Computed values

Q: What does LDA give for NaSrInF6 [P312, No. 149] (at 10 GPa)?
A: The volume is 13.0 Å³/atom.

Task: estimate the r2SCAN result for Y3RuZn2 [P4/mmm, No. 123].
Answer: energy of formation -0.41 eV/atom